DFT results

We ran LDA (VWN) on NbRuBa2O6 [P4/mmm, tetragonal] (-1.5% equibiaxial strain in (110)) and found that its net spin moment is 0.00 Bohr magnetons per atom.